First-principles data

Task: estimate the HSE06 result for molybdenum at the lanthanum position in amorphous O0.6La0.4 (remark: this method failed its lab check; a learned potential made the glass).
Answer: site-to-site standard deviation of the ε(+3/+2) transition level relative to the valence band maximum 0.14 eV, site-to-site standard deviation of the ε(+2/+1) transition level relative to the valence band maximum 0.12 eV, site-to-site standard deviation of the ε(+1/0) transition level relative to the valence band maximum 0.23 eV, site-to-site standard deviation of the ε(0/-1) transition level relative to the valence band maximum 0.43 eV and site-to-site standard deviation of the ε(+1/-1) transition level relative to the valence band maximum 0.18 eV

Task: estimate the HSE06 result for a ruthenium interstitial defect in amorphous O0.5714In0.1429Ga0.1429Zn0.1429 (remark: this method failed its lab check; a learned potential made the glass; often metastable).
Answer: site-to-site standard deviation of the ε(+2/+1) transition level relative to the valence band maximum 0.12 eV, site-to-site standard deviation of the ε(+1/0) transition level relative to the valence band maximum 0.44 eV and site-to-site standard deviation of the ε(+2/0) transition level relative to the valence band maximum 0.18 eV

Q: What does HSE06 give for niobium at the aluminum position in amorphous Al0.5N0.5 (remark: this method failed its lab check in oxides; a learned potential made the glass; often metastable)?
A: The site-to-site standard deviation of the ε(0/-1) transition level relative to the valence band maximum is 0.32 eV.

Task: estimate the HSE06 result for molybdenum at the yttrium position in amorphous O0.6Y0.4 (remark: this method failed its lab check; a learned potential made the glass).
Answer: site-to-site standard deviation of the ε(+3/+2) transition level relative to the valence band maximum 0.27 eV, site-to-site standard deviation of the ε(+2/+1) transition level relative to the valence band maximum 0.26 eV, site-to-site standard deviation of the ε(+1/0) transition level relative to the valence band maximum 0.23 eV and site-to-site standard deviation of the ε(0/-1) transition level relative to the valence band maximum 0.34 eV

Task: estimate the HSE06 result for a hydrogen interstitial defect in amorphous O0.6364La0.1818Hf0.1818 (remark: this method failed its lab check; a learned potential made the glass; the carrier often lies away from the defect).
Answer: site-to-site standard deviation of the ε(+1/0) transition level relative to the valence band maximum 0.42 eV and site-to-site standard deviation of the ε(0/-1) transition level relative to the valence band maximum 0.56 eV

Task: estimate the HSE06 result for titanium at the tellurium position in amorphous O0.6667Te0.3333 (remark: this method failed its lab check; a learned potential made the glass; the carrier often lies away from the defect).
Answer: site-to-site standard deviation of the ε(+1/0) transition level relative to the valence band maximum 0.17 eV and site-to-site standard deviation of the ε(0/-2) transition level relative to the valence band maximum 0.20 eV

Task: estimate the HSE06 result for Yb on Zr's site in amorphous ZrO2 (remark: this method failed its lab check; a learned potential made the glass).
Answer: site-to-site standard deviation of the ε(0/-1) transition level relative to the valence band maximum 0.26 eV and site-to-site standard deviation of the ε(-1/-2) transition level relative to the valence band maximum 0.23 eV

Task: estimate the HSE06 result for a native aluminum interstitial in amorphous Al0.4286O0.4286N0.1429 (remark: this method failed its lab check in oxides; a learned potential made the glass).
Answer: site-to-site standard deviation of the ε(+3/+2) transition level relative to the valence band maximum 1.15 eV, site-to-site standard deviation of the ε(+2/+1) transition level relative to the valence band maximum 0.92 eV and site-to-site standard deviation of the ε(+3/+1) transition level relative to the valence band maximum 0.98 eV